First-principles data

BaMg10Zn2 (#69); r2SCAN meta-GGA; calculated band gap: 0.00 eV
TlGeCl3 (P21/m); HSE06 hybrid DFT; calculated band gap: 3.98 eV
CoNSe (#12); HSE06 hybrid DFT; calculated band gap: 0.96 eV
Ag2AuF (P4/mmm); HSE06 hybrid DFT; calculated band gap: 0.00 eV
LiMnTiF6 (#150); HSE06 hybrid DFT; calculated band gap: 3.37 eV
NaCuC2 (P4/mmm); HSE06 hybrid DFT; calculated band gap: 1.98 eV
KMn(HSO4)(SO4)·2H2O (#1); HSE06 hybrid DFT; calculated band gap: 5.76 eV
C24H24MnN6O4 (P-1); HSE06 hybrid DFT; calculated band gap: 3.45 eV
CaTi2O2(PO4)2 (#43); HSE06 hybrid DFT; calculated band gap: 4.36 eV
indium sesquitelluride (#9); GW (G₀W₀@r²SCAN); calculated band gap: 1.41 eV; vs observed: In2Te3 (sphalerite, F-43m): band gap 1.04 eV
LaMgAg (#187); r2SCAN meta-GGA; calculated band gap: 0.00 eV
RbAg2PSe2S2 (#5); HSE06 hybrid DFT; calculated band gap: 1.83 eV
K2Zn2MnTe4 (#12); HSE06 hybrid DFT; calculated band gap: 1.62 eV
K2Ag2ThTe4 (#12); HSE06 hybrid DFT; calculated band gap: 1.12 eV
bismuth tungsten oxide (#136); HSE06 hybrid DFT; calculated band gap: 2.39 eV
FrSbTeO6 (#74); HSE06 hybrid DFT; calculated band gap: 2.48 eV
BaUZrO6 (#163); HSE06 hybrid DFT; calculated band gap: 4.10 eV
WAl3 (#12); r2SCAN meta-GGA; calculated band gap: 0.00 eV
Dy2HfS5 (Pnma); HSE06 hybrid DFT (remark: 4f levels left out); calculated band gap: 2.00 eV
Ta4Nb3Re (P4/mmm); r2SCAN meta-GGA; calculated band gap: 0.00 eV
caesium hexafluoroplatinate(IV) (#164); HSE06 hybrid DFT; calculated band gap: 4.96 eV
K2Np2VS6 (#12); HSE06 hybrid DFT; calculated band gap: 1.49 eV
LaMgAl (#194); r2SCAN meta-GGA; calculated band gap: 0.00 eV
LaBi3Mn8O20 (#6); HSE06 hybrid DFT; calculated band gap: 2.54 eV
K3CrW2O9 (#164); r²SCAN+U; calculated band gap: 2.25 eV
TlNbWO6 (#74); HSE06 hybrid DFT; calculated band gap: 4.16 eV
Rb2MnZr3O8 (#160); HSE06 hybrid DFT; calculated band gap: 4.14 eV
Mn2O(PO4) (C2/c); r²SCAN+U; calculated band gap: 0.81 eV
FrCu2ICl2 (#11); HSE06 hybrid DFT; calculated band gap: 3.42 eV
AgGeH2F8 (#2); HSE06 hybrid DFT; calculated band gap: 3.09 eV
CaW2O6 (#12); GW (G₀W₀@r²SCAN); calculated band gap: 1.59 eV
ordered Sr0.25Ca0.75Te (#65); HSE06 hybrid DFT; calculated band gap: 2.31 eV